DFT results

PBEsol on HSE06 geometries gives substitutional Pd on the Si site in beta-Si3N4 (charge -1, spin 3/2, about Cs symmetry, nucleus: Pd with 4 N at 1.95 to 2.03 Å, part of the defect and with the most spin) (remark: transition-metal guests' couplings missed their lab check; the ground state is unsure; the orbital term is left out, and may be large) an axial ¹⁰⁵Pd hyperfine coupling b (A∥ = a + 2b) of -6.17 MHz.

DD-PBE0 on HSE06 geometries gives substitutional Pd on the Zr site in baddeleyite (ZrO2) (charge +1, spin 1/2, about C1 symmetry, nucleus: Pd with 6 O at 1.94 to 2.11 Å, part of the defect, 2.0 Å from the atom with the most spin) (remark: transition-metal guests' couplings missed their lab check; a lower, rearranged state exists; the orbital term is left out, and may be large) an axial ¹⁰⁵Pd hyperfine coupling b (A∥ = a + 2b) of 4.53 MHz.

HSE06 predicts that substitutional Pd on the Ti site in rutile TiO2 in #136 (charge +1, spin 1/2, about C1 symmetry, nucleus: Pd with 6 O at 1.94 to 1.98 Å, part of the defect, 1.94 Å from the atom with the most spin) (remark: transition-metal guests' couplings missed their lab check; a lower, rearranged state exists; the orbital term is left out, and may be large) has an axial ¹⁰⁵Pd hyperfine coupling b (A∥ = a + 2b) of 5.64 MHz.